Calculated properties

With PBEsol, we obtain for a (11-20) thin film of Li (ca. 8 Å thick, outermost lithium exchanged for scandium) a N(E) within ~0.2 eV of E_F of 1.988 states/eV per atom.
Calculations on a 2D sheet of rhombohedral ordered In0.5Ga0.5Se (R3m, No. 160) (3-layer) with HSE06 yield a calculated band gap of 1.50 eV.
With PBE, we obtain for a (001) slab of rock-salt LuN (slab thickness = 11.9 Å) an E_vac − E_CBM of 3.06 eV.
With LDA, we obtain for orthorhombic ordered Sn0.5Ge0.5O2 (Cmmm, No. 65) a calculated direct gap E_g,dir of 0.996 eV.